Calculated properties

## (111) L12 ZrPt<sub>3</sub> surface
PET-MAD, on a structure that it relaxed and DFT didn't results
E<sub>ads</sub>(O) (MLIP relaxation and energy): -0.05 eV
CO adsorption energy from relaxation with a machine-learned potential: -1.51 eV
MLP-predicted E<sub>ad</sub> of O minus that of CO on the MLP-relaxed structure: 1.46 eV

## (10-10) intermetallic Zr<sub>3</sub>Nb<sub>2</sub>Ga<sub>4</sub> surface (No. 193)
r²SCAN results
work function φ: 4.7 eV

## zinc metaborate (No. 82)
r²SCAN results
ΔE<sub>f</sub>: -2.3 eV atom⁻¹

## Si(001) with 1 Si removed and 1 Ge, 4 O and 1 H atoms added (configuration 237750)
r²SCAN results
energy change from the start: -5.90 eV